formula; symmetry; case; method; remark; result
Cd1 O3 Zn2; No. 4; neutral Vac(Zn) (site 1 of 2), supercell of 24 atoms; CAM-B3LYP; doubtful: the run may have ended in a false, metastable or unconverged electronic or spin state; "calculated widest gap near the Fermi level 1.013 eV; calculated gap between filled and empty levels 0.000 eV; largest spin moment on one atom 0.530 μB"
Ir1 O5 Sr1 Zn1; No. 15; neutral Vac(Zn), supercell of 32 atoms; DFT (PBEsol); -; "density of states within about 0.4 eV of the Fermi level 0.592 states/eV per atom; spin polarisation near the Fermi level 14.38 %; net spin moment of the cell 5.782 μB; largest spin moment on one atom 0.554 μB"
As1 Ni2 Sn1; No. 59; Ge(Sn), substitution level 1/8; DFT (r2SCAN); -; substitution energy 0.19 eV
Cr1 Ga1 Pd6; No. 123; Pt(Pd) (next to 4 Cr and 8 Pd), substitution level 1/24; DFT (r2SCAN); -; substitution energy -0.36 eV
Li5NbO5; C2/c; neutral O vacancy (site 3 of 3), 44-atom cell; hybrid DFT (HSE06); -; "calculated widest gap near the Fermi level 3.463 eV; calculated gap between filled and empty levels 1.613 eV"
elemental iron; -; (0001) surface slab, around 8 Å in thickness; LDA+SOC; -; calculated band gap 0.00 eV
RbKPdBr4; Pmmm; neutral Pd vacancy, 28-atom cell; DFT (r2SCAN); -; "mean outward shift of the defect site's first shell of neighbours -0.103 Å; largest shift of a host atom 0.309 Å"
Hf2 Nb2 S5 Te3; No. 6; -; r²SCAN+D3(BJ); -; "lattice constant a 6.240 Å; lattice constant b 3.585 Å; lattice constant c 13.06 Å"
wolframite-type nickel(II) molybdate; No. 13; (001) surface, thickness t = 9.7 Å; DFT (r2SCAN); not the ground state; ionization potential 6.82 eV
Ag1 Cu2 Ni2; No. 42; -; PBEsol+DMFT; -; calculated band gap 0.00 eV
Al1 As4 In3; No. 6; neutral Vac(As) (site 2 of 8), 32-atom cell, chemical potentials of the pure elements; DFT (PBEsol); doubtful; formation energy 1.91 eV
Au1 W1; No. 221; (110) surface, thickness t = 4.5 Å; DFT (r2SCAN); -; surface energy 1.22 J/m²
Cs3 Mn1 O3; No. 1; neutral Vac(Cs) (5-fold site), supercell of 28 atoms; DFT (PBEsol); -; "net spin moment of the cell 1 μB; largest spin moment on one atom 2.923 μB"
Co1 Si3 Zr1; No. 65; -; hybrid DFT (HSE06); -; density of states within about 0.2 eV of the Fermi level 0.227 states/eV per atom
Mo7 Nb1; No. 166; neutral B(i), supercell of 32 atoms; DFT (r2SCAN); -; largest shift of a host atom 0.394 Å
Al2 Pd5 Pt1; No. 139; -; PBEsol+DMFT; -; "largest lasting moment of a d shell in the paramagnet 0.041 μB; largest instantaneous moment of a d shell 0.712 μB; mass enhancement of the quasiparticles 1.040"
MoPd2; I4/mmm; neutral Mo vacancy, 27-atom cell; hybrid DFT (HSE06); -; density of states within about 0.4 eV of the Fermi level 0.585 states/eV per atom
RbSr2TaO5; Immm; (010) surface, 9.4 Å film; DFT (r2SCAN); -; electron affinity 3.02 eV
ReB2-type RuB2; P63/mmc; (10-10) surface, 10.0 Å film; DFT (PBEsol); -; surface energy 2.56 J/m²
L21 TiPd2In; -; (110) surface, thickness t = 9.0 Å; HISS+SOC; -; work function 4.19 eV
F2 K2 O5 P2; No. 15; Cs(K), substitution level 1/8; DD-RSH-CAM+SOC; -; "calculated widest gap near the Fermi level 10.63 eV; calculated gap between filled and empty levels 10.63 eV"
Ta3V4Sn; P4/mmm; neutral Ta vacancy (site 3 of 3), 32-atom cell, from the pure elements; DFT (r2SCAN); -; formation energy 3.06 eV
Al3 Au1 Ca3 Ge2; No. 157; Pb(Al), substitution level 1/9; DFT (LDA); -; density of states within about 0.4 eV of the Fermi level 0.253 states/eV per atom
CaY2Te3; -; (010) film, about 9 Å thick, with Sr for the outermost Ca; hybrid DFT (HSE06); -; density of states within about 0.2 eV of the Fermi level 0.340 states/eV per atom
B1 Rh2 Zn1; No. 63; -; HISS; -; density of states within about 0.2 eV of the Fermi level 0.249 states/eV per atom
Pt5 Se8 Te2; No. 156; -; vdW-DF3-opt1; -; density of states within about 0.4 eV of the Fermi level 0.331 states/eV per atom
Co7 Ge4; No. 187; Pt(Co) (site 1 of 4), substitution level 1/21; TM; -; "density of states within about 0.4 eV of the Fermi level 0.995 states/eV per atom; spin polarisation near the Fermi level -33.54 %; net spin moment of the cell 12.57 μB; largest spin moment on one atom 1.160 μB"
Ag2 In1 Zr1; No. 225; (110) surface, thickness t = 9.5 Å; DFT (r2SCAN); -; "mean distance to the nearest neighbour 2.912 Å; distance between the film's outermost nuclei 7.831 Å; shortest distance between two atoms 2.845 Å"
Sn2HgBi2; P-1; -; PET-OMAD-S (machine-learned potential); doubtful: it relaxed to a cell whose proportions differ from the given one's by over 8%; formation energy 0.01 eV per atom
Li2B2S5; Cmcm; C substituting for B, 1 in 8; PET-OMat-S (machine-learned potential); -; substitution energy 2.78 eV
Au1 Cr2 Se4; No. 227; P(Se), doped with 6.25% phosphorus; DFT (PBEsol); -; "density of states within about 0.4 eV of the Fermi level 0.406 states/eV per atom; spin polarisation near the Fermi level 56.31 %; net spin moment of the cell 20.53 μB; largest spin moment on one atom 2.747 μB"
Au1 In1 Ni1 Sn1; No. 156; -; PBEsol+DMFT; -; "largest lasting moment of a d shell in the paramagnet 0.067 μB; largest instantaneous moment of a d shell 0.965 μB"